Crystal; Symmetry; Theory; Remark; Maximum zone-center phonon frequency (no LO-TO splitting) [1/cm]
Zr2VZn; P4/mmm; MACE-MPA-0 (machine-learned potential); without LO-TO splitting; 139
Ir2Cu5; C2/m; r2SCAN meta-GGA; without LO-TO splitting; 239